Calculations on an N atom (bonded to 2 N, and to 2 Mo of the surface) of intact adsorbed benzotriazole on 0.5 ML O(3-fold hollow)/Mo(110)-(2×1) (coverage 0.89 per nm²) with r2SCAN ΔSCF on r2SCAN+rVV10 geometries (remark: its lab check passed, but had no case like this) yield a N 1s BE (vs. EF, one-point calibration to experiment) of 400.02 eV.
With RPBE on r2SCAN geometries, we obtain for Li_Ta substitutional defect in amorphous Ta4N5 (mean over sites) (remark: not checked against measurements; a learned potential made the glass) a site-substitution energy against elemental bulk Li and Ta of -0.17 eV.
Calculations on the gas-phase dissociative ionization e⁻ + ZnEt(NHtBu) → ZnEt⁺ + NHtBu + 2 e⁻ with PBE0-D3(BJ)//ωB97X-D3(BJ) (remark: not checked against measurements) yield an Eth (thermochemical, 0 K) of 10.14 eV.
Calculations on P on Si's site next to interstitial F in zinc-blende SiGe in F-43m (an ordered alloy, in its lowest form at each charge) with DD-r2SCAN (remark: not checked against measurements) yield an Ω_rel at q = 0 of 4.8 Å3, a biaxial strain coefficient of the defect formation energy ((001) plane, tensile positive), lowest value over all orientations, charge state 0 of -35 meV/%, a biaxial strain coefficient of the defect formation energy ((001) plane, tensile positive), highest value over all orientations, charge state 0 of -33 meV/%, a strain derivative of the defect formation energy for uniaxial stress along [110] (tensile strain positive), charge state 0, minimum over defect orientations of -29 meV/% and a maximum ∂E_form/∂ε over orientations, uniaxial tension along [110] with lateral relaxation, charge state 0 of -5 meV/%.
Calculations on the V_Sc–P complex in Al3Sc in Pm-3m, No. 221 (P next to 8 Al and 1 Sc, including the vacancy's formation, P taken from PH3 with release of H2, removed Sc referred to the pure element) with PBEsol on rescaled r2SCAN geometries (remark: not checked against measurements) yield a solution energy without ZPE correction of 2.71 eV and a dissolution energy with r2SCAN zero-point correction of 2.52 eV.
With DFT-PBEsol, we obtain for F_O in an amorphous-SiO2 stack between Mo(110) electrodes carrying 1.8×10¹⁴ additional O per cm² (3.2 Å from the electrode's outer plane at interface 1, in the amorphous SiO2, at a site bonded to 2 Mo + 1 Si, 8.9×10¹³ per cm²) (remark: one site in one model; the defect moves or rebonds away from this site; includes another atom's leaving its site; includes a wider rearrangement of the stack; only its sign was checked against measurements) a ΔΦB,n (> 0 when the effective work function increases) of 0.27 eV.
Calculations on a neutral Mg atom interacting with a neutral Rb atom in vacuum (lowest electronic state found, classical scattering by the repulsive part of the potential, by centre-of-mass energy) with scalar-relativistic CCSD(T) (remark: not checked against measurements) yield a transport cross section at 100 eV of 3.74 Å², a transport cross section at 300 eV of 2.00 Å², a transport cross section at 1000 eV of 0.973 Å² and a transport cross section at 3000 eV of 0.442 Å².
With transition-state theory with Eckart tunneling on ωB97M-V//ωB97X-D3(BJ), we obtain for the gas-phase ligand-exchange reaction NiCl2 + Si2H6 → NiHCl + SiH3SiH2Cl (remark: not checked against measurements) a log10 of the reaction efficiency k/k_coll at 100 °C in the high-pressure limit of -10.1, a log10 of the reaction efficiency k/k_coll at 200 °C in the high-pressure limit of -8.9, a log10 of the reaction efficiency k/k_coll at 300 °C in the high-pressure limit of -8.1 and a log10 of the reaction efficiency k/k_coll at 400 °C in the high-pressure limit of -7.5.
With ωB97M-V//ωB97X-D3(BJ), we obtain for gaseous GaH3(SMe2) (name: (dimethyl sulfide)trihydridogallium) (remark: not checked against measurements; the ion is at best metastable) an E(neutral) − E(anion) at the optimised anion geometry (weakly bound fragments) of 1.11 eV.
Calculations on Cl⁻ formation from gas-phase ZrHCl2⁻ by neutral loss of ZrHCl with ωB97M-V//ωB97X-D3(BJ) (remark: not checked against measurements; a ground state's spin is unsure) yield a dissociation energy D_0 of 3.06 eV.
Calculations on interstitial H at the coincidence interface of Al3Sc(111) with Si-terminated 3C-SiC(111) (one solute atom per 1.16 nm², matched at 4:13 surface cells, rotated by 13.9°, SiC strained by 4.1% and 4.1%) with DFT (r2SCAN) (remark: not checked against measurements; an idealized interface, with no sites tried inside the SiC; the conductor would break within itself first; includes a transfer of charge that parted faces wouldn't have) yield a fracture-surface segregation energy of an interstitial solute relative to bulk Al3Sc, solute on the SiC side (negative if bound) of -2.26 eV.
Calculations on Si in solid solution in Ta2C in P-3m1, No. 164 (rich limits set by the pure elements or spontaneous vacancies, ignoring other compounds) with optB86b-vdW on r2SCAN geometries (remark: the same calculation in r2SCAN missed its lab check) yield an activation energy for Ta-vacancy-mediated diffusion at equilibrium under Ta-rich conditions, referenced to the most stable site of 8.83 eV and an equilibrium activation energy Q for diffusion via Ta vacancies in the C-rich limit, measured from its lowest-energy site of 6.99 eV.
With ωB97M-V//ωB97X-D3(BJ), we obtain for the gas-phase dissociative ionization e⁻ + SnH3Et → SnH2Et⁺ + H + 2 e⁻ (remark: not checked against measurements) an Eth (thermochemical, 0 K) of 10.18 eV.
Calculations on the gas-phase dissociative ionization e⁻ + BH2(NHtBu) → BH(NHtBu)⁺ + H + 2 e⁻ with B2GP-PLYP-D3(BJ)//ωB97X-D3(BJ) (remark: not checked against measurements) yield an Eth (thermochemical, 0 K) of 10.58 eV.
Calculations on 1L-MoS2 after S → 2 O exchange at 8.6 S sites per nm² (1.40 nm² cell) with r2SCAN+rVV10 (remark: a rebuilt layer, which a real surface needn't reach) yield a slab VBM vs. vacuum of -7.18 eV and a conduction band minimum of the slab relative to vacuum of -6.55 eV.
Calculations on a freestanding [111]-oriented nanowire, 0.47 nm in diameter, of Ag in Fm-3m, No. 225 (7 atoms per repeat, 300 K, current along the wire) with PBEsol + non-self-consistent spin-orbit coupling on rescaled r2SCAN geometries (remark: not checked against measurements; run without spin, though it may be magnetic) yield a G_ball of 1.90 G₀, a ballistic conductance per unit area of 0.886 ×10¹⁵ S/m², a Sharvin conductance per unit area relative to the bulk value of 1.01 and a (σ/τ)/(σ/τ)_bulk at equal constant τ of 0.204.